DFT results

| Compound | Space group | System | Functional | Mean interatomic distance between bismuth and its 5 nearest neighbouring atoms [Å] |
|---|---|---|---|---|
| BiAu4In2Sb | Amm2 | 1 + 1 superlattice | r2SCAN | 2.977 |